rev-vdW-DF2 predicts that the reaction CHCCHC* → 2 CHC* on Ir(100) (remark: this method missed its lab check) has an activation barrier from the adsorbed reactant of 1.36 eV.

optB88-vdW//rev-vdW-DF2 predicts that the reaction Ru(dmbd)(CO)3* → Ru(CO)3* + dmbd* on Al-terminated RuAl(100) precovered with 6.2 CH3 per nm² (1.61 nm² cell, dmbd: 2,3-dimethylbutadiene) (remark: the same calculation in rev-vdW-DF2 missed its lab check on clean surfaces' barriers; a lower path may have been missed; DFT didn't follow the whole path) has an activation barrier from the adsorbed reactant of 1.27 eV and an energy of the transition state relative to the gas-phase reactant of 0.40 eV.

optB88-vdW//rev-vdW-DF2 gives the reaction AlH3(N(CH3)3)* → AlH2(N(CH3)3)* + H* on Ru(0001) precovered with 2.5 acac per nm² (1.59 nm² cell, acac: acetylacetonate) (remark: the same calculation in rev-vdW-DF2 missed its lab check on clean surfaces' barriers) an activation barrier from the adsorbed reactant of 0.18 eV and an energy of the transition state relative to the gas-phase reactant of -3.11 eV.

r2SCAN+rVV10//rev-vdW-DF2 predicts that the reaction Ni(iPr-dad)2* → Ni(CH3CH(CH3)NCHCHNC(CH3)CH3)(iPr-dad)* + H* on Al-terminated Ni2Al3(10-11) (iPr-dad: 1,4-diisopropyl-1,4-diazabutadiene) (remark: the same calculation in rev-vdW-DF2 missed its lab check; a reactant or product has no intact minimum) has an activation barrier from the adsorbed reactant of 1.19 eV and an energy of the transition state relative to the gas-phase reactant of -1.49 eV.

rev-vdW-DF2 gives Hf(NH2)(HI)I3* dissociation into Hf(NH2)I3* and HI* on the Hf/N-terminated HfN(100) surface (remark: this method missed its lab check; freeing the products takes more than this barrier; only an estimate, as no saddle converged; a reactant or product has no intact minimum) an activation barrier from the adsorbed reactant of 0.14 eV.

optB88-vdW//rev-vdW-DF2 predicts that the elementary step CH3C(CH2)OH* + * → CH3C(CH)OH* + H* on NiAl(100) with Al termination (remark: the same calculation in rev-vdW-DF2 missed its lab check; further bonds break past the saddle) has an activation barrier from the adsorbed reactant of 1.48 eV and an energy of the transition state relative to the gas-phase reactant of -0.90 eV.

rev-vdW-DF2 predicts that the reaction Rh(EtCp)(chd)* → Rh(cyclo[CH2CHCHCHCHCH])(EtCp)* + H* on Rh(211) precovered with 7.9 NH per nm² (1.78 nm² cell, chd: 1,3-cyclohexadiene) (remark: this method missed its lab check on clean surfaces' barriers) has an activation barrier from the adsorbed reactant of 1.61 eV and an energy of the transition state relative to the gas-phase reactant of 0.58 eV.

rev-vdW-DF2 predicts that the reaction Al(N(CH3)3)* → Al* + N(CH3)3* on Al/Cu-terminated θ-CuAl2(101) (remark: this method missed its lab check) has an activation barrier from the adsorbed reactant of 0.69 eV.

optB88-vdW//rev-vdW-DF2 predicts that the reaction Mo((CH3)3CN)2(NH3)* → Mo((CH3)3CN)2(NH2)* + H* on Mo/N-terminated β-Mo2N(001) (remark: the same calculation in rev-vdW-DF2 missed its lab check; the program warned about an electronic state) has an activation barrier from the adsorbed reactant of 0.98 eV.

rev-vdW-DF2 gives the reaction Ti(N(CH3)2)2Cl2* → Ti(N(CH3)2)Cl2* + N(CH3)2* on Si-terminated C54-TiSi2(111) precovered with 7.3 CH3 per nm² (surface cell area 1.36 nm²) (remark: this method missed its lab check on clean surfaces' barriers; the surface itself rearranges; the layer rearranges into a lower form than its reference; an adsorbed state may be short-lived; the layer has a lower arrangement that the search missed; counts from the reactant's rearranged layer; the top may be too high, as its layer is in a higher form than the reactant's; may include a further rebuilding of the surface; a lower path, on which other bonds change too, may exist) an activation barrier from the adsorbed reactant of 3.22 eV.

rev-vdW-DF2 gives the loss of one H atom from adsorbed N2H4 to the Mo(110) surface, leaving NH2NH* and H*, at a C6H6 precoverage of 1.7 per nm² (surface cell area 1.75 nm²) (remark: this method missed its lab check on clean surfaces' barriers) an activation barrier from the adsorbed reactant of 0.49 eV and a reverse activation barrier from the separately adsorbed products of 1.81 eV.

r2SCAN+rVV10//rev-vdW-DF2 gives hydrogen loss from adsorbed CH3C(CH2)NCH (CH3C(CH2)NCH* → CH2C(CH2)NCH* + H*) on the Ni/Si-terminated NiSi(010) slab with bulk axes b < a < c (remark: the same calculation in rev-vdW-DF2 missed its lab check) an activation barrier from the adsorbed reactant of 1.04 eV.